Computed values

We ran PBEsol ΔSCF on r²SCAN+rVV10 geometries on a surface Mo atom (bonded to 10 Mo, and to N and Ta of the adsorbate; 0.2 Å above the adsorbate-free surface's top heavy atom) beside reacted Ta(NMe2)5 (split into C8H24N4Ta (on Mo) and C2H6N (on Mo)) on clean Mo(110) surface (surface concentration Γ = 0.89 nm⁻²) (remark: its lab check passed, but had no case like this; other products may be lower) and found that its Mo 3d5/2 binding energy (referenced to the Fermi level, calibrated to one measured line) is 227.85 eV and its Mo 3d5/2 core-level shift with respect to the substrate line is -0.04 eV.